DFT results

Ba$_{6}$Fe$_{8}$S$_{15}$ in I4/m, #87 by r2SCAN -> effective mass of holes in the a–b plane 24 m_e, effective hole mass along the crystallographic c axis 14 m_e
Cr$_{2}$O$_{14}$P$_{4}$Ra in P-1, #2 by r2SCAN+U -> effective mass of holes in the a direction 5.2 m_e, hole mass m$_{h}$ at 26 degrees from [011] 27 m_e, hole mass m$_{h}$ at 4 degrees from [01−1] 36 m_e